DFT results

| formula | symmetry | system | measured | method | result |
|---|---|---|---|---|---|
| Sr2AgZn3 | #44 | - | - | r²SCAN | bandwidth of hyperbolic dispersion 0.00 eV; chroma C* 2; CIELAB lightness 85; colour coordinate a* 1; CIELAB yellow-blue coordinate b* -2; minimum ħω_p over polarizations 3.99 eV |
| Th2Be2AlSi | #44 | - | - | r²SCAN | ΔEf -0.45 eV/atom |
| Ta2BeSi | #38 | - | - | GGA-PBEsol | volume per atom 13.8 Å³/atom |
| YF3 | #63 | - | - | r²SCAN, at 0 K, by one route | spontaneous polarisation 0.0 μC/cm² |
| BaTiO3 | #36 | - | BaTiO3 (P4mm): band gap = 3.2 eV (undoped) | r²SCAN | theoretical electronic band gap 2.62 eV |
| TlAlMo2O8 | #147 | - | - | r²SCAN | density 4.68 g/cm^3; energy of cohesion 5.56 eV/atom |
| MoTcZn | #12 | no spin | - | r²SCAN | ΔEf 0.07 eV/atom |
| YAuO2 | R-3m | - | - | r²SCAN | density 8.00 g/cm^3; formation energy ΔEcp relative to the most competing phases 60 meV per atom; energy of cohesion 5.75 eV/atom |